First-principles data

| formula | symmetry | theory | bare plasma frequency ωpl [eV] | Fermi-surface rms average of vF [×10⁵ m/s] | electrical resistivity times electron MFP [×10⁻¹⁶ Ω m²] | min. plasma freq. [eV] | largest intraband plasma frequency [eV] | ρλ product along the best axis [×10⁻¹⁶ Ω m²] |
|---|---|---|---|---|---|---|---|---|
| TaNbGaC | P-6m2 | r2SCAN | 4.70 | 5.52 | 13.5 | 2.71 | 5.43 | 10.5 |